First-principles data

We ran HSE06 on KCdCrF6 (space group P-31c) and found that its calculated minimum vertical gap between the valence and conduction bands is 5.71 eV.
We ran HSE06 on cubic Fr<sub>2</sub>TbAgBr<sub>6</sub> (space group Fm-3m) (remark: 4f levels left out) and found that its calculated minimum vertical gap between the valence and conduction bands is 5.05 eV, its calculated band gap with SOC is 4.43 eV and its calculated spin-orbit-corrected direct band-gap energy is 4.91 eV.